Simulation summary

| compound | symmetry | method | Pb2Sn2S3Te–Pb2Sn2Se3Te mixing energy (Pmm2 endmembers as reference) [meV per atom] |
|---|---|---|---|
| orthorhombic Pb2Sn2Se2STe | Pmm2 | r²SCAN | -3.555 |